DFT results

1. CoPdNi (space group #156): MACE-MPA-0 (machine-learned potential) formation energy from the elements 0.07 eV atom⁻¹
2. W3Mo2S6Se4 (space group #8), freestanding sheet, thickness of 2 layers: HISS electron affinity χ 3.97 eV
3. (110)-oriented CsCl-type LuCd surface (space group #221), thickness t = 7.7 Å: rev-vdW-DF2 (remark: doubtful: it includes the strain energy of another functional's geometry) surface energy γ 1.18 J m-2
4. LaScO3 (space group R3c): PBEsol polycrystalline shear modulus in the Voigt-Reuss-Hill approximation 76.77 GPa, modulus of elasticity (Hill average) 194.4 GPa, Voigt-Reuss-Hill Poisson ratio ν_VRH 0.266, isotropic aggregate V_P 6.415 km/s, polycrystalline shear wave velocity 3.621 km/s, elastic-constant Debye temperature T_D 508.0 K